Simulation summary

Compound, Space group, Method, Computed bandgap energy [eV]
Zr2Ta2CoIrSi4, "C222, No. 21", BLYP, 0.00
Ba2LaSbO6, "Fm-3m, No. 225", HSE06, 5.91